Calculated properties

| crystal | system | theory | remark | result |
|---|---|---|---|---|
| gaseous GeMe2F⁺ | singlet, cation of: fluorodimethylgermanium | ωB97X-D3(BJ) | - | Ge–C distance (center to ligand) 1.899 angstrom; distance between Ge and F 1.695 angstrom; carbon–germanium–carbon angle 137 deg; bond angle ∠(C–Ge–F) 111 deg |
| amorphous InGaZnO₄ | Zn atom (neighbours O at 1.91, 1.99, 2.04 and 2.13 Å; nearest metal Ga at 2.91 Å; 2.12 Å from the defect) at an O vacancy (charge +2; the missing O was bonded to 2 In and 2 Zn; nearest metals Zn at 2.1 Å, In at 2.3 Å, In at 2.4 Å, Zn at 2.6 Å and Ga at 3.2 Å) | HSE06 ΔSCF on r2SCAN geometries | not checked against measurements; a learned potential made the glass; without the cell's charged background, about 0.2 eV higher per unit of positive charge | E_B(Zn 2p) − ⟨E_B(Zn 2p, defect-free film)⟩ 0.64 eV |
| lutetium and niobium co-doped HfO₂, antipolar orthorhombic phase (Pbca), at 3.12% and 3.12% of cation sites, respectively | stress-free, one quasi-random Hf30LuNbO64 cell | DFT (LDA) | not checked against measurements | ΔE relative to the polar Pca2_1 phase -18.8 meV per formula unit |
| hydroxylated m-ZrO₂(1̄11) slab carrying 4.5 bridging OH per nm² | reaction C6H11O* + H* → C6H12O at a full inhibitor layer of 3-hexyne (bound by hexyne + H* → C6H11*; 3.0 per nm²), 1.33 nm² cell | r2SCAN+rVV10 | - | H–O separation at the saddle point for the bond that forms 1.16 angstrom; d_TS(O–H) of the bond cleaved in the reaction 1.37 angstrom; d_TS(C–Zr) of the bond cleaved in the reaction 3.27 angstrom; d_TS(O–Zr) of the bond cleaved in the reaction 2.56 angstrom; lower bound on the saddle-point imaginary frequency 847 1/cm; ZPE correction to E_a -0.11 eV |
| bare Cu(111) | HfCl4 adsorbed on a full inhibitor layer of 3-hexyne (bound by hexyne → C6H9* + ½ H2; 2.7 per nm²), less one molecule per cell,, 1.48 nm² cell | transition-state theory on rev-vdW-DF2//r2SCAN+rVV10 | not checked against measurements; with estimated vibrations | activation energy for molecular desorption from the Arrhenius equation at 250 °C 0.95 eV; log10 of the molecular desorption rate constant in s⁻¹ at 150 °C 5.5; log10 of the molecular desorption rate constant in s⁻¹ at 250 °C 7.7; log10 of the molecular desorption rate constant in s⁻¹ at 350 °C 9.2 |
| interstitial O in amorphous In-Ga-Zn-O with an In:Ga:Zn atomic ratio of 3:1:1 | at a site where it rests at charge 0 as a peroxide ion, with O bonded to Zn at 1.97 Å, Ga at 2.04 Å, and O bonded to In at 2.09 Å, In at 2.19 Å | DFT-r2SCAN | a learned potential made the glass; not checked against measurements, and a related check on crystals missed; a single hole may be bound too weakly; one site in one model | effective correlation energy U_eff -1.02 eV |
| gaseous POI⁺ | doublet, cation of: iodooxophosphorus | ωB97X-D3(BJ) | - | net Hirshfeld charge on the P atom 0.68 e; net Hirshfeld charge on the O atom -0.17 e; net Hirshfeld charge on the I atom 0.50 e; integrated spin density on the P atom (Hirshfeld partitioning) 0.00; integrated spin density on the O atom (Hirshfeld partitioning) 0.00; integrated spin density on the I atom (Hirshfeld partitioning) 0.99 |
| wurtzite AlN with 4.17% B on the cation sublattice | (0001) film at +1% biaxial strain, one quasi-random Al46B2N48 cell, single domain | DFT-PBEsol | not checked against measurements | e33 1.77 C/m²; e31 -0.57 C/m²; e15 -0.24 C/m²; effective piezoelectric stress coefficient e31,f of a clamped film -1.14 C/m² |
| dissociation of adsorbed CH₃C(C)CH into adsorbed CH₃CC and CH on the Al-terminated Al₃Ti(110) surface | - | optB88-vdW//rev-vdW-DF2 | the same calculation in rev-vdW-DF2 missed its lab check | activation energy (E_a) relative to the adsorbed reactant state 1.36 eV |
| gaseous HfH(NMe2)3 | name: tris(dimethylamido)hydridohafnium | ωB97M-V//ωB97X-D3(BJ) | more diffuse functions might bind the anion more; the ion is at best metastable | Hf 5d AO contribution to the excess-electron MO (optimized anion) 54 %; Hf 6s AO contribution to the excess-electron MO (optimized anion) 16 %; N 2p AO contribution to the excess-electron MO (optimized anion) 4 %; residual weight of the relaxed anion's extra-electron orbital after projecting out the occupied free-atom shells 18 %; r.m.s. radius of the attached electron's orbital in the geometry-optimised anion 2.4 angstrom |
| OSiO adsorbed on Al/Ni-terminated NiAl(110) | - | rev-vdW-DF2 | - | minimum adsorbate–surface O–Al distance 1.87 angstrom; minimum adsorbate–surface Si–Ni distance 2.28 angstrom; minimum adsorbate–surface Si–Al distance 2.53 angstrom; d(O–Si) in the adsorbate 1.61 angstrom |
| amorphous In₂O₃ | In atom (neighbours O at 2.15, 2.18, 2.19 and 2.42 Å; H at 1.80 Å; nearest metal In at 3.19 Å; 1.8 Å from the defect) at an O vacancy holding two H (charge +2; as one H on metal and a hydroxyl; the missing O was bonded to 4 In; nearest metals In at 2.0 Å, In at 2.3 Å, In at 2.4 Å, In at 3.0 Å and In at 3.7 Å) | HSE06 ΔSCF on r2SCAN geometries | not checked against measurements; a learned potential made the glass; without the cell's charged background, about 0.2 eV higher per unit of positive charge | E_B(In 3d) − ⟨E_B(In 3d, defect-free film)⟩ 0.31 eV |
| gas-phase ion-pair formation e⁻ + AlH(NEt2) → AlH⁻ + NEt2⁺ (rearranged) + e⁻ | - | ωB97M-V//ωB97X-D3(BJ) | not checked against measurements | thermochemical threshold at 0 K 7.28 eV |
| intermediate in the aqueous cleavage of the Ge-Si bond of GeH-Si at a corner of a ten-atom cage cut from silicon and capped with H, as on a (111) face, with Si elsewhere (a cluster model of SiGe) by OH⁻ | 3 further explicit waters, etchant at 1 mol/L, direct path with no adduct; at this point: with the bond broken and a new group on the center | ωB97M-V/SMD//B3LYP-D4 | - | Ge-Si WBO (bond to leaving group) 0.04; charge of the central Ge in Knizia's intrinsic atomic orbital scheme 0.47 e; IAO charge q(Si) of the leaving atom -0.32 e; Ge-O Wiberg bond order (new bond) 0.70 |
| gaseous CrOF4⁻ | doublet, anion of: tetrafluorooxochromium | ωB97X-D3(BJ) | - | net Hirshfeld charge on the Cr atom 0.70 e; net Hirshfeld charge on the O atom -0.29 e; net charge on each F atom from Hirshfeld population analysis -0.35 e; integrated spin density on the Cr atom (Hirshfeld partitioning) 1.05; integrated spin density on the O atom (Hirshfeld partitioning) -0.16; Hirshfeld spin on each F 0.03 |
| clean W(110) | reaction C4H12NSi* + H2O → C4H13NOSi + H* at a full inhibitor layer of bis(dimethylamino)dimethylsilane (bound by SiMe2(NMe2)2 → SiC4H12N* + C2H6N*; 1.3 per nm²), 1.48 nm² cell | RPBE//r2SCAN+rVV10 | r2SCAN+rVV10 missed its lab check on layers' densities and losses | activation barrier relative to the adsorbed state 0.31 eV; energy of the transition state with respect to the separated reactants 0.81 eV; highest barrier measured from an on-path minimum 0.48 eV; reaction energy with the products still adsorbed, referenced to the separated reactants -0.17 eV; overall energy change of reaction from isolated reactants to isolated products -1.00 eV; byproduct desorption energy, E_des -0.83 eV |